Simulation summary

crystal; system; method; Bader charge of Cu (ground state) [e]; Bader charge of Cu (with the core hole, counting its charge) [e]
adsorbate-free Cu(111); "surface Cu atom (bonded to H and 9 Cu, and to Si of the adsorbate; level with the adsorbate-free surface's top heavy atom; one of 2 alike) beside intact adsorbed SiH2(NMe2)2, surface concentration Γ = 1.14 nm⁻²"; r²SCAN on r²SCAN+rVV10 geometries; -0.02; 0.49